{"formula": "CoAuSe4", "sg": "P2/m", "xc": "DFT (r2SCAN)", "magnetization M [μB per atom]": 0.00}
{"formula": "Fe3Co2Rh", "sg": "P4/mmm", "xc": "DFT (r2SCAN)", "magnetization M [μB per atom]": 2.34}
{"formula": "InMoF6", "sg": "Fm-3m", "xc": "r²SCAN+U", "magnetization M [μB per atom]": 0.38}
{"formula": "BaYCoMnO5", "sg": "Cm", "xc": "r²SCAN+U", "magnetization M [μB per atom]": 0.17}